First-principles data

Compound	Symmetry	Functional	E_form [eV atom⁻¹]	observed
Au₃BiIn₂	Cmcm, #63	r²SCAN+rVV10	-0.16	-
C₂La₂Ni	I4/mmm, #139	r²SCAN	-0.14	-
antifluorite PRh₂	-	r²SCAN+rVV10	-0.84	-
PbTeI2	P21/m	r²SCAN+rVV10	-0.43	-
CsCl-type LiPd	Pm-3m	r²SCAN+rVV10	-0.36	-
Ce₄Rh₁₁Sr₂	P-3m1, #164	GGA-PBE	-0.51	-
O₃SiZn ilmenite	-	r²SCAN	-2.38	O3SiZn (phase not stated): formation enthalpy -1260 kJ/mol (298 K)
lucabindiite (As₄ClKO₆)	-	r²SCAN+rVV10	-1.48	-
NTeTh	I4/mmm, #139	r²SCAN+rVV10	-1.71	-
FNO₄Th₃	Imm2, #44	HSE	-3.66	-
Co₅Ir₃P₄	P-4m2, #115	r²SCAN	-0.45	-
SrLa3ZnGa5	Amm2	r²SCAN	-0.64	-